Crystal  Symmetry  Case  lab value  Functional  Remark  Result
HfO2  P21/c  on the lattice of TiO2  unstrained HfO2 (phase not stated): smallest direct gap 5.9 eV  optB88-vdW  -  calculated smallest direct gap 4.835 eV
trigonal MoZrHfN$_3$  P3m1  -1.2% biaxial strain in the (0001) plane  -  DFT (LDA)  -  lattice constant a 2.994 Å; lattice constant c 16.36 Å; density 10.66 g/cm³; mean distance to the nearest neighbour 2.169 Å; shortest distance from Zr to its first shell of neighbours 2.206 Å; longest distance from Zr to its first shell of neighbours 2.297 Å
Ag2Ga2SeS3  P1  +1.2% biaxial strain in the (001) plane  -  DFT-PBEsol  -  volume 22 Å³/atom
tetragonal MnMg$_7$As$_4$  P-42m  at 3 GPa  -  DFT-PBE  -  density of states within about 0.4 eV of the Fermi level 0.492 states/eV per atom; spin polarisation near the Fermi level -35.13 %; largest spin moment on one atom 3.075 μB
orthorhombic Cs$_2$Ge$_2$Br$_3$I$_3$  Pmmm  on the lattice of Cs2Sn2Br3I3  -  DFT-PBE  -  calculated smallest direct gap 0.986 eV
Ge5SiN8  R-3m  -3% biaxial strain in the (0001) plane  -  HSE06@PBE  -  calculated band gap 3.3 eV
hexagonal Cu$_2$Nb  P6$_4$22  -  -  PET-MAD-S 1.6 (machine-learned potential)  -  lowest optical phonon at the zone centre (negative if imaginary) -81.38 cm⁻¹
TiWSe$_4$  -  isolated sheet  -  HSEsol  -  calculated band gap 0.0 eV
orthorhombic BiP$_3$Se$_2$Te$_4$  Imm2  -  -  SCAN  doubtful: it includes the strain energy of another functional's geometry  formation energy 0.2 eV/atom
Tl2Y2S3O  Pm  -1% biaxial strain in the (001) plane  -  DFT-PBE  -  calculated band gap 1.3 eV
PdCoNi6  R-3m  at 5 GPa  -  PET-OMat-S (machine-learned potential)  -  volume 11 Å³/atom
Mg7IrCo4  Cm  -  -  DFT-PBE  -  volume 19 Å³/atom